According to DFT-PBE, cristobalite-type boron arsenate (-1.5% biaxial strain in the (110) plane) has a calculated smallest direct gap of 5.056 eV. At the DFT-PBEsol level, Zn7S4Se3 (R3m) shows a mean electron effective mass of 0.13 m_e. According to DFT-PBE, KInSn (F-43m) (remark: without LO-TO splitting) has a highest zone-center phonon frequency of 151 cm-1. At the DFT-PBE level, La2GaAlS6 (lanthanum gallium aluminum sulfide) (C2/m) shows a hole mass (harmonic mean over directions) of 0.507 m_e. At the DFT-PBEsol level, intermetallic Ir2Pd (I4/mmm) (+1.6% biaxial strain in the (001) plane) (remark: without LO-TO splitting) shows a highest zone-center phonon frequency of 195 cm-1. According to HSE06@PBE, LaLuAl2O6 (lanthanum lutetium aluminum oxide) (Imm2) (-1.5% biaxial strain in the (100) plane) has a calculated smallest direct gap of 6.343 eV. At the EAM (force field) level, intermetallic Fe2CoNi (Pmmm) (-1% biaxial strain in the (001) plane) shows a volume of 11.2 Å³/atom. According to DFT-PBE, intermetallic NbW6 (Fmmm) (+0.5% uniaxial strain along [001]) has a volume of 16.4 Å³/atom. At the vdW-DF-cx level, PbTiSb2 (R3m) (-3.6% uniaxial strain along [0001], other dimensions held) shows an energy relative to the unstrained cell of 5.553 meV/atom and a uniaxial stress, positive in tension of -1.309 GPa. According to DFT-r2SCAN, HfZr3O8 (hafnium zirconium oxide) (Pmmm) (at 6 GPa) (remark: doubtful) has a hole mass (harmonic mean over directions) of 0.706 m_e. According to DFT-PBEsol, CsCl-type ScAl (+3% biaxial strain in the (111) plane) (remark: without LO-TO splitting) has a highest zone-center phonon frequency of 289 cm-1. At the DFT (LDA) level, Sc2In2Al3N7 (scandium indium aluminum nitride) (R3m) (-3% biaxial strain in the (0001) plane, other dimensions held) shows a calculated smallest direct gap of 1.198 eV.